Computed values

Compound & Symmetry & System & Functional & Calculated E$_{gap}$ (HOMO-LUMO) [eV] \\
\hline
Al$_2$FeF$_9$ & P$\bar{3}$m1 & Sn$_{\mathrm{Al}}$, doped with 16.7% tin & rev-vdW-DF2+U & 0.000 \\